| compound | space group | functional | maximum p-type thermoelectric figure of merit at 600 K (κL scaled from 300 K) |
|---|---|---|---|
| CuPdSbS3 | No. 19 | derived from AMSET without the carriers' screening of phonons (r2SCAN's bands fitted to HSE06's, with spin-orbit coupling), and from the phonons' Boltzmann equation (r2SCAN+rVV10) | 0.56 |
| pyrite-type MgSe2 | - | derived from AMSET without the carriers' screening of phonons (r2SCAN's bands fitted to HSE06's, with spin-orbit coupling), and from the phonons' Boltzmann equation (r2SCAN+rVV10) | 0.292 |